* Ti3PdIn4 [P4/mmm]: r²SCAN ρλ figure of merit along the worst transport axis 26.4 ×10⁻¹⁶ Ω m²
* ScHf2Pt2 [P4/mbm]: r²SCAN ρλ figure of merit along the worst transport axis 18.8 ×10⁻¹⁶ Ω m²
* Ca2ZrTiAs4 [P2/m]: r²SCAN ρλ figure of merit along the worst transport axis 69.4 ×10⁻¹⁶ Ω m²
* TaVRhPt [Pmmm]: r²SCAN ρλ figure of merit along the worst transport axis 16.6 ×10⁻¹⁶ Ω m²